DFT results

* cubic Mn4GeS8(001) (No. 216), thickness t = 13.9 Å: GGA-PBEsol vacuum work function 4.98 eV
* LaCu2P2 (P4/nmm), (100) surface, 6.3 Å film: HSE06 vacuum work function 3.93 eV
* orthorhombic CuZrLa(001) (No. 63), thickness t = 12.3 Å: r2SCAN+D3(BJ) vacuum work function 3.46 eV
* monoclinic Nb2TaV2C5(100) (No. 12), thickness t = 13.3 Å: r²SCAN vacuum work function 4.07 eV
* In5Ag4, slab model of the (100) surface, ~10 Å thick, outermost In replaced by Sn: GGA-PBEsol vacuum work function 4.17 eV
* cubic Mo2WNb(110) (No. 216), thickness t = 4.5 Å: HISS vacuum work function 4.44 eV
* monoclinic AgCaSr(001) (No. 12), thickness t = 7.2 Å: GGA-PBEsol vacuum work function 2.75 eV
* TaW2Mo, (010) film, about 11 Å thick (on the ordered crystal's own axes), with Ru for the outermost Mo: MS-PBEl vacuum work function 4.51 eV
* rhombohedral ZnCu2Mg4(0001) (No. 166), thickness t = 14.1 Å: r2SCAN+D3(BJ)-ATM vacuum work function 3.32 eV
* Ta5Mo (Cmmm), (010) surface, 20.8 Å film: LDA vacuum work function 4.99 eV
* orthorhombic Sn2Ti(010) (No. 70), thickness t = 9.7 Å: HSE06 vacuum work function 3.95 eV
* tetragonal ordered Nb2W0.5Mo2.5(110) (No. 123), thickness t = 9.0 Å: r²SCAN vacuum work function 4.43 eV
* LaRu2B2 (Fddd), (010) surface, 9.1 Å film: HSE06 vacuum work function 3.94 eV
* SnAs, slab model of the (100) surface, approximately 8 Å thick: HSE06 vacuum work function 4.60 eV
* Al2NiTi, slab model of the (001) surface, about 12 Å thick, orientation given in the ordered crystal's axes, with silver in place of the outermost aluminum: GGA-PBEsol vacuum work function 4.28 eV
* orthorhombic AlV3(010) (No. 65), thickness t = 8.5 Å: HSE06 vacuum work function 4.67 eV